Simulation summary

* monoclinic Cu2CdGa2Te5 (C2, No. 5): r²SCAN calculated VBM–CBM gap 0.64 eV